Simulation summary

1. isolated neutral Br–Kr diatomic system, lowest electronic state found, unrestricted calculation: scalar-relativistic r2SCAN spin-squared expectation value ⟨S²⟩ at 1.3 Å 0.75, spin-squared expectation value ⟨S²⟩ at 1.4 Å 0.75, spin-squared expectation value ⟨S²⟩ at 1.5 Å 0.75, spin-squared expectation value ⟨S²⟩ at 1.6 Å 0.75, spin-squared expectation value ⟨S²⟩ at 1.8 Å 0.75, spin-squared expectation value ⟨S²⟩ at 2 Å 0.75
2. MoSi2 in I4/mmm, Ag dopant on a Mo site: r²SCAN (remark: not checked against measurements) formation energy relative to the most stable Ag site in the extreme Mo-rich limit, where a native defect has zero formation energy 5.08 eV, formation energy relative to the most stable Ag site in the extreme Si-rich limit, where a native defect has zero formation energy 0.00 eV, relative formation energy of Ag (most stable site = 0) at chemical potentials midway between the two limits 0.65 eV
3. the gas-phase dissociation Ge(SH)3 → Ge(SH)2 + SH: CCSD(T)//ωB97X-D3(BJ) (remark: not checked against measurements) 0 K bond dissociation energy 1.29 eV
4. gaseous Mg(tBu)Cl, name: (tert-butyl)chloromagnesium: binary-encounter-Bethe (BEB) theory on Hartree-Fock orbitals with an ωB97M-V threshold (remark: not checked against measurements) maximum total ionisation cross section by electron impact 16.8 Å², electron impact energy at maximum σ_ion 68 eV